* the aqueous equilibrium [VO2(OH)2]⁻ + C2H5NO2 ⇌ [VO2(C2H4NO2)(OH)]⁻ + H2O, ligand, in any protonation state: glycinate: r2SCAN-D4/SMD//B3LYP-D4 with no outer waters (remark: not checked against measurements, and ωB97M-V/SMD's mean absolute error on binding constants is 8.1 log units) log10 of the equilibrium constant at 25 °C 0.1
* amorphous In-Ga-Zn oxide (In:Ga:Zn = 3:1:2), Zn atom (bonded to 4 O at 1.91 to 2.09 Å), defect-free, quenched sample 4: r2SCAN meta-GGA (remark: such values missed their lab check; a learned potential made the glass; the sign means little, as η is near 1) quadrupole coupling C_Q of ⁶⁷Zn 23.0 MHz, field-gradient asymmetry η 0.99
* HfO2 (Pca21), Mg on Hf's site next to a vacancy of O, in its lowest form at each charge: DD-r2SCAN (remark: not checked against measurements) lowest principal value of the elastic dipole (positive if it expands the crystal) (charge 0) -6.4 eV, middle principal value of the elastic dipole (positive if it expands the crystal) (charge 0) 2.0 eV, highest principal value of the elastic dipole (positive if it expands the crystal) (charge 0) 4.9 eV
* amorphous In-Ga-Zn-O (In:Ga:Zn = 1:3:6), Zn atom (bonded to 4 O; to 5 O without the defect; 2.11 Å from the defect) at an O vacancy holding two H (charge +2; as one H on metal and a hydroxyl; the missing O was bonded to 1 Ga and 3 Zn; nearest metals Ga at 1.8 Å, Zn at 2.1 Å, Zn at 2.3 Å, Zn at 2.8 Å and Zn at 3.3 Å): r2SCAN meta-GGA (remark: such values missed their lab check; a learned potential made the glass; the structure isn't a minimum in HSE06) quadrupole coupling C_Q of ⁶⁷Zn 26.8 MHz, field-gradient asymmetry η 0.75
* wurtzite AlN (P6₃mc, No. 186), interstitial H atom adjacent to a N monovacancy, charge +1, spin 1/2, about C1 symmetry, nucleus: Al with 4 N at 1.88 to 1.90 Å, 3.02 Å from the atom with the most spin: HSE06 hybrid DFT (remark: this charge is never the stable one; the isotropic part lacks core polarization) principal ²⁷Al hyperfine value (smallest in size) 14.3 MHz, principal ²⁷Al hyperfine value (middle in size) 14.4 MHz, principal ²⁷Al hyperfine value (largest in size) 17.6 MHz
* alpha-quartz SiO2 (P3221), Ge migration by the interstitial mechanism, path: the lowest for long-range travel along one line, charge +2: r2SCAN meta-GGA (remark: not checked against measurements) migration barrier 0.11 eV, migration volume (positive if pressure raises the barrier) -0.9 Å³, slope of the migration barrier with tensile biaxial strain in the (001) plane 4 meV/%, slope of the migration barrier with tensile strain under uniaxial stress along [100] (minimum over orientations) -39 meV/%, slope of the migration barrier with tensile strain under uniaxial stress along [100] (maximum over orientations) 28 meV/%
* loss of one H atom from adsorbed HN(CH₃)₂ to the surface, forming N(CH₃)₂* and H*, on Si-terminated WSi₂(112) in the tetragonal phase: r2SCAN+rVV10//rev-vdW-DF2 (remark: not checked against measurements) reaction energy (each species adsorbed separately) -0.47 eV
* intact H₂ molecule in the interstitial space of amorphous In–Ga–Zn oxide (In/Ga/Zn = 3/2/1): HISS (remark: a learned potential made the glass; not checked against measurements) standard deviation over sites beside voids of the lowest single-hop barrier (charge 0, from H2 to one H on metal and a hydroxyl) 0.18 eV, standard deviation over sites beside voids of the lowest single-hop barrier (charge 0, H2 moves to another place) 0.46 eV
* gas-phase reaction LaEt3 → LaEt2 + Et: a collision-limit estimate on ωB97M(2)//PBE0-D3(BJ) (remark: not checked against measurements) log10 of an upper bound on the high-pressure rate constant in s⁻¹ (200 °C) -8.7, log10 of an upper bound on the high-pressure rate constant in s⁻¹ (300 °C) -3.6, log10 of an upper bound on the high-pressure rate constant in s⁻¹ (400 °C) -0.1
* Al2O3 on Al0.25Ga0.75N(0001), O atom (bonded to 3 Al at 1.74 to 1.93 Å; 3.1 Å from the defect's centre; 1.2 Å into the amorphous Al2O3 from the interface at the N face (000-1) of Al0.25Ga0.75N) at an O vacancy with added 2 F (charge 0; 1.2 Å into the amorphous Al2O3 from the interface at the N face (000-1) of Al0.25Ga0.75N) in a stack: PBEsol ΔSCF on HSE06 geometries (remark: atoms' shifts narrowly missed their lab check; one small model of the interface; the glass has partly ordered) core-level O 1s binding-energy shift (relative to the mean line inside the amorphous Al2O3 without the defect) 0.18 eV, initial-state part of the O 1s shift (relative to the mean line inside the amorphous Al2O3 without the defect) 0.28 eV, final-state (screening) part of the O 1s shift (relative to the mean line inside the amorphous Al2O3 without the defect) -0.10 eV
* monoclinic ordered Hf₀.₅Zr₀.₅O₂ (Pc, No. 7), zirconium–oxygen divacancy, polar orthorhombic phase, Hf and Zr in alternate (001) planes, charge -1, spin 1/2, on the O site with 1 Hf and 2 Zr at a mean 2.11 Å, about C1 symmetry, nucleus: O with 2 Hf at 2.04 to 2.14 Å and 1 Zr at 2.07 Å, 2.73 Å from the atom with the most spin: r2SCAN on HSE06 geometries (remark: this charge is never the stable one) quadrupole coupling eQVzz/h of ¹⁷O 1.97 MHz, net spin on the atom (in its Voronoi cell) 0.019 electrons
* Al₀.₆₇Sc₀.₃₃N:Ga (16.7 cat%), layered hexagonal structure with the layers fixed flat, clamped to the wurtzite phase's (0001) plane at -1% biaxial strain, one quasi-random Al24Sc16Ga8N48 cell: DFT-LDA (remark: not checked against measurements) energy relative to the wurtzite film 295.3 meV per formula unit
* [Hg(C₅H₇O₂)(H₂O)]⁺ in aqueous solution, linear, singlet, ligand bound by 1 C; ligand, in any protonation state: acetylacetonate: B3LYP-D4/C-PCM with no outer waters highest harmonic wavenumber 3762 cm-1
* one Au atom on a free-standing 1H-MoS₂ sheet with an isolated Mo vacancy, at its deepest site: r2SCAN+rVV10 distance from the sheet's mid-plane 0.01 Å, Bader charge of Au 0.32 e, Hirshfeld moment of Au 0.10 μB, net spin moment 1 μB, shortest Au-S distance 2.35 Å, shortest Au-Mo distance 2.83 Å
* 5-atom gold cluster on the (111) surface of copper, unreacted with the surface: r2SCAN+rVV10 (remark: this method missed its lab check; a larger cell may hold a lower, longer shape) energy of the heaped or upright form less the flat-lying form 0.53 eV
* cubic Na₂CdPb (F4̄3m, No. 216), r2SCAN structure: r2SCAN with spin–orbit coupling mean Fermi velocity 7.70 ×10⁵ m/s
* amorphous In-Ga-Zn-O (In:Ga:Zn = 1:1:2), 10 non-hydroxyl O atoms (those within 4 Å of the defect) at interstitial H (charge -1; as a hydroxyl; nearest metals Zn at 2.3 Å, Zn at 2.3 Å, Ga at 2.5 Å, Ga at 2.8 Å and In at 3.0 Å): r2SCAN meta-GGA (remark: not checked against measurements; a learned potential made the glass; metals trap two of the electrons, and in HSE06 such forms are almost never as stable as charge +1; without the cell's charged background, about 0.2 eV higher per unit of positive charge) mean initial-state O 1s binding-energy shift (relative to the same atoms without the defect) -0.17 eV
* gas-phase dissociation AsHEt → AsEt + H: B2GP-PLYP-D3(BJ)//ωB97X-D3(BJ) (remark: not checked against measurements) bond dissociation energy at 0 K 2.83 eV
* aluminum–technetium neutral-atom pair in isolation, lowest electronic state found, relative to the separate atoms: scalar-relativistic LDA (remark: not checked against measurements) interaction energy (1.8 Å apart) -0.711 eV, interaction energy (2 Å apart) -2.528 eV, interaction energy (2.2 Å apart) -3.120 eV
* gas-phase reaction MoOF4 + cyclo[CH2SiH2CH2SiH2] → MoO(CH2SiH2CH2SiH2F)F3, second reactant: a molecular model of a carbosilane ring of two Si; surface modeled: a low-k organosilicate: CCSD(T)//ωB97X-D3(BJ) (ωB97X-V for some structures) (remark: not checked against measurements; its basis overbinds saddles with such heavy atoms, so the barrier is probably too low) activation enthalpy at 298 K (from separated reactants, singlet path) 76.9 kJ/mol
* amorphous Al2O3 with 7.2 OH per nm², reaction Mo(CO)6 → Mo(CO)5* + CO at a full inhibitor layer of HCOOH (bound by HCOOH + OH* → CHO2* + H2O; 4.5 per nm²), less one molecule per cell,, 1.11 nm² cell: r2SCAN+rVV10 (remark: one patch of a glass that a learned potential made; the slab has a lower form) reacting Mo-O distance at the transition state 3.16 Å, reacting Mo-C distance at the transition state 3.40 Å
* hydroxyl-covered monoclinic ZrO₂(1̄11) with a bridging OH density of 4.5 × 10¹⁴ cm⁻², surface Zr atom (bonded to 6 O, and to Cl of the adsorbate; 1.6 Å below the adsorbate-free surface's top heavy atom) beside intact adsorbed SiMe3Cl, coverage 0.75 per nm²: PBEsol ΔSCF on r2SCAN+rVV10 geometries (remark: its lab check passed, but had no case like this; at best metastable, as a reacted form is lower; less sure for a transition metal in a compound) core-level Zr 3d5/2 binding-energy shift (relative to the substrate's own line) -0.17 eV
* bare NiAl(110), surface Ni atom (bonded to 6 Al and 4 Ni, and to Ti of the adsorbate; 0.3 Å below the adsorbate-free surface's top heavy atom) beside intact adsorbed Ti(OMe)4, coverage 1.08 per nm²: PBEsol ΔSCF on r2SCAN+rVV10 geometries (remark: its lab check passed, but had no case like this) core-level Ni 2p3/2 binding energy (from the Fermi level, calibrated to one measured line) 853.31 eV, core-level Ni 2p3/2 binding-energy shift (relative to the substrate's own line) 0.43 eV
* amorphous-phase InGaZnO₄, O atom (bonded to 1 In, 1 Ga and 1 Zn at 1.93 to 2.06 Å), defect-free, quenched sample 6: r2SCAN meta-GGA (remark: such values missed their lab check; a learned potential made the glass) quadrupole coupling C_Q of ¹⁷O 4.67 MHz, field-gradient asymmetry η 0.81
* one H2O molecule on free-standing pristine monolayer 1H-MoS2: rev-vdW-DF2 on r2SCAN+rVV10 geometries (remark: r2SCAN+rVV10 missed its lab check on the few such cases measured) adsorption energy (in its physisorption well, negative if bound) -0.135 eV
* a-Al₂O₃/(2̄01) β-Ga₂O₃ heterostructure, Al atom (bonded to 5 O at 1.80 to 1.96 Å; 5.1 Å into the amorphous Al2O3 from the interface) in a stack: HSE06 hybrid DFT (remark: one small model of the interface; the glass has partly ordered) intrinsic-atomic-orbital (IAO) charge of Al (ground state) 1.33 e
* gaseous ZrCl2(OMe)⁻, singlet, anion of: dichloro(methoxo)zirconium: ωB97M-V//ωB97X-D3(BJ) electronic energy of the triplet relative to the singlet 0.27 eV
* bare Ru(0001) versus amorphous SiO2 with 4.1 OH per nm², initial uptake of bis(ethylcyclopentadienyl)ruthenium after the inhibitor trimethoxy(propyl)silane (100 Pa; a full layer wherever it stays), precursor at 10 Pa: transition-state theory on optB88-vdW//r2SCAN+rVV10 (no better than guessing on published processes) (remark: r2SCAN+rVV10 missed its lab check on sticking probabilities; first steps on ideal surfaces, not a film's selectivity; one patch of a glass that a learned potential made; the slab has a lower form; this approach missed its lab check on selectivity; uptake on Ru(0001) is rough) log10 of the uptake rate on Ru(0001) over that on SiO2 (250 °C) 38.6, log10 of the uptake rate on Ru(0001) over that on SiO2 (350 °C) 32.7
* carbon-bridged OSG (SiCOH) with bridging CH₂:O = 1:3 (model Si₃₂C₁₆O₄₈H₃₂), reaction Si-C + H2 → Si-H + H-C of one molecule with one Si-C bond, at one 1.88 Å bond picked for a low transition state, with the attacked Si bonded to 1 O and 3 C, and the leaving C to 2 H and 2 Si at angles of 107°, 108° and 117° to the bond: transition-state theory on r2SCAN+rVV10 (remark: not checked against measurements; the glass is a bond-switching model; other bonds change too; no tunnelling or back reaction) log10 of the prefactor in s⁻¹ (including the zero-point term, 900 °C) 11.4
* gaseous AlMe(hfac), name: (hexafluoroacetylacetonato)(methyl)aluminium: binary-encounter-Bethe (BEB) theory on Hartree-Fock orbitals with an ωB97M-V threshold (remark: not checked against measurements) total electron-impact ionization cross section at 50 eV 16.4 Å², total electron-impact ionization cross section at 70 eV 19.1 Å², total electron-impact ionization cross section at 100 eV 20.0 Å², total electron-impact ionization cross section at 200 eV 17.8 Å², total electron-impact ionization cross section at 500 eV 11.4 Å², total electron-impact ionization cross section at 1000 eV 7.19 Å²
* single Mn atom on freestanding 1H-MoSe₂ monolayer with one Se vacancy in the top Se layer: r2SCAN+rVV10 (remark: this method missed its lab check) binding energy (at its deepest site, against the free atom, positive if bound) 3.53 eV, energy relative to the free atom (at the transition state for passing through) -0.22 eV, energy relative to bulk Mn (at its deepest site) -0.08 eV, energy relative to bulk Mn (at the transition state for passing through) 3.23 eV, energy relative to an adatom on the pristine sheet (at its deepest site) -2.65 eV, energy relative to an adatom on the pristine sheet (at the transition state for passing through) 0.66 eV
* self-trapped holes (a peroxide at charge +2) in amorphous In-Ga-Zn oxide (In:Ga:Zn = 1:2:1), on atoms within a few Å of an O site at the top of the valence band, originally bonded to Ga at 1.78 Å, Zn at 1.96 Å, In at 2.02 Å: r2SCAN meta-GGA (remark: a learned potential made the glass; not checked against measurements, and a related check on crystals missed; a single hole may be bound too weakly; one site in one model; includes a lasting rearrangement of the glass) effective correlation energy U -0.35 eV